Simulation summary

According to transition-state theory with Eckart tunneling on ωB97M-V//ωB97X-D3(BJ), the gas-phase reaction HfCpCl3 + Si(NH2)4 → Hf(NH2)Cl3 + Si(NH2)3(cyclo[CHCHCHCHCH]) (second reactant: a molecular model of an amino group; surface modeled: silicon nitride) (remark: not checked against measurements; another of the model's groups binds in the highest saddle, which may lie too low) has a log10 of the high-pressure-limit rate constant (cm³ molecule⁻¹ s⁻¹) at 100 °C of -29.5, a log10 of the high-pressure-limit rate constant (cm³ molecule⁻¹ s⁻¹) at 200 °C of -26.8, a log10 of the high-pressure-limit rate constant (cm³ molecule⁻¹ s⁻¹) at 300 °C of -25.1 and a log10 of the high-pressure-limit rate constant (cm³ molecule⁻¹ s⁻¹) at 400 °C of -23.9.
According to HSE06 on r2SCAN geometries, a Ga atom (bonded to 4 O and 1 H; to 4 O without the defect; 2.15 Å from the defect) at interstitial H (charge -1; as H on metal; nearest metals In at 1.8 Å, In at 2.0 Å, Ga at 2.1 Å, In at 2.6 Å and In at 3.5 Å) in amorphous oxide with a metal composition of In:Ga:Zn = 4:2:3 (remark: such values missed their lab check; a learned potential made the glass; usually not the lowest form at this charge) has a ⁷¹Ga quadrupolar coupling constant C_Q of -7.1 MHz.
At the transition-state theory on r2SCAN+rVV10 level, a platinum adatom on tungsten (110) (remark: this method missed its lab check on barriers) shows a per-path rate constant for hopping in the lowest-barrier direction at 25 °C of 7.8 s⁻¹, a per-path rate constant for hopping in the lowest-barrier direction at 100 °C of 1200 s⁻¹, a per-path rate constant for hopping in the lowest-barrier direction at 250 °C of 400000 s⁻¹ and a per-path rate constant for hopping in the lowest-barrier direction at 400 °C of 9.7e+06 s⁻¹.
According to optB88-vdW//r2SCAN+rVV10, AsH3 adsorbed on a-SiO₂ (4.1 OH/nm²) (1.45 nm² cell) (remark: not checked against measurements; one patch of a glass that a learned potential made; the slab has a lower form) has a non-dissociative adsorption energy (negative if bound) of -0.50 eV.
According to r²SCAN, polar orthorhombic (Pca21) HfO2 ((011) film at -2% biaxial strain, single domain, axis 1 the long one and 3 along the polarization as counted from fluorite) (remark: not checked against measurements) has a piezoelectric stress constant e33 of -1.24 C m⁻², a piezoelectric stress constant e31 of -1.09 C m⁻², a piezoelectric stress constant e32 of -1.24 C m⁻², a piezoelectric stress constant e15 of -0.05 C m⁻² and a piezoelectric stress constant e24 of 0.80 C m⁻².
At the rev-vdW-DF2 level, a subsurface H interstitial at the Ir(211) stepped surface (the most weakly bound atom of an adsorbed layer of 9.6 H atoms/nm² (7 per cell), with the others left on the surface, most stable site up to 2.15 Å deep) shows a frequency ν of the softest of the three localized H modes with the host held fixed of 739 cm^-1, a middle of the three vibrational frequencies of H (host atoms fixed) of 976 cm^-1 and a largest of the three hydrogen vibration frequencies in the rigid-lattice approximation of 1084 cm^-1.
At the r2SCAN+rVV10 level, the AbA BaB AcA BaB AbA polytype of 5-layer WS₂ (sites lettered from the bottom, anions in capitals) shows a unit-cell parameter frozen at the single-layer value of 3.173 angstrom.
At the ωB97X-D3(BJ) level, gaseous Ti(NH2)2(NMe2)2⁺ (doublet, cation of: diamidobis(dimethylamido)titanium) shows a minimum Hirshfeld fragment spin population ρ_s among the NMe₂ ligands of 0.12 and a highest Hirshfeld spin population ρ_spin on a single NMe₂ ligand of 0.91.
According to r²SCAN, monoclinic (P21/c) ZrO₂ with Ga on 12.5% of cation sites and F on 6.25% of anion sites (stress-free, one quasi-random Zr28Ga4O60F4 cell) (remark: not checked against measurements) has a calculated bandgap energy (counting any defect levels) of 4.24 eV.
At the B2GP-PLYP-D3(BJ)//ωB97X-D3(BJ) level, the gas-phase dissociative ionization e⁻ + Ni(OMe)2 → Ni(OMe) + OCH3⁺ (rearranged) + 2 e⁻ (remark: not checked against measurements; spin-contaminated; an electronic state is unsure) shows a minimum energy thermochemically required for the reaction at 0 K of 11.18 eV.
According to r²SCAN, N at the coincidence interface of Ir(111) with Ta-terminated WC-type TaN(0001) (one solute atom per 1.02 nm², matched at 16:13 surface cells, rotated by 13.9°, TaN strained by 2.7% and 2.7%) (remark: this method missed its lab check; an idealized interface, with no sites tried inside the TaN; the host has moments that may be an artifact; the conductor would break within itself first) has a free-surface minus interface segregation energy per solute atom (Rice-Wang, negative = embrittling), with the solute on the TaN fracture surface of -2.79 eV and a change in interfacial work of separation ΔW_sep per area, solute on the TaN side after fracture of -0.44 J/m^2.
According to r2SCAN+rVV10, the reaction N-H* + SiMe3(NHSiMe3) → N-SiMe3* + SiMe3(NH2) (SiMe3(NHSiMe3) = hexamethyldisilazane) on amorphous Si₃N₄, surface groups: 4.3 NH₂/nm² + 4.3 NH/nm² (1.16 nm² cell) (remark: this method missed its lab check on barriers; its edge-sharing tetrahedra may be unusually reactive; one patch of a glass that a learned potential made; the slab has a lower form) has a barrier height measured from the adsorbed state of 1.75 eV and a transition-state energy relative to the separated reactants of 0.94 eV.
According to ωB97M-V//ωB97X-D3(BJ), the gas-phase dissociation GeMe3(OMe)⁺ → GeMe3⁺ + OCH3 (remark: not checked against measurements) has a ΔE of dissociation at 0 K of 1.33 eV.
According to rev-vdW-DF2, SiH3N(C(CH3)(NCH3))(CH3) adsorbed on Sc/Si-terminated ScSi(010) (axes c < a < b) has a longest Si-H bond length in the adsorbate of 1.69 angstrom.
According to GGA-PBEsol, TiO₂ (rutile) ((111) film at +1% biaxial strain, space group C2, the ideal rutile cell's axes a ≤ b) (remark: the same calculation in r2SCAN+rVV10 missed its lab check; r2SCAN+rVV10 missed a lab check of how strain shifts anatase's soft mode; undoped rutile TiO2 comes out much too soft) has an a-axis soft-mode frequency of 77 cm^-1, a soft TO mode frequency for E ∥ b of 77 cm^-1, a soft-mode frequency (E ∥ c) of 71 cm^-1, a fractional soft-mode contribution to ε_ion along a of 0.18, a fraction of the b-axis ionic permittivity due to the soft mode of 0.18 and a soft-mode share of the c-axis lattice permittivity of 0.65.
At the rev-vdW-DF2 level, R-stacked bilayer WSe₂ sliding from the AbA BcB to the AbA CaC configuration (at -1% biaxial strain, sites lettered from the bottom, anions in capitals) (remark: not checked against measurements) shows a lattice parameter fixed to that of the isolated monolayer at the same strain of 3.266 angstrom, a Δ(V_vac,top − V_vac,bottom) of 98.5 mV, a 2D switchable OOP polarization (half the absolute change in dipole moment per area) of 0.436 pC/m, a 2D elastic stiffness constant C11 of the monolayer of 135.1 N/m and a 2D elastic stiffness constant C12 of the monolayer of 24.2 N/m.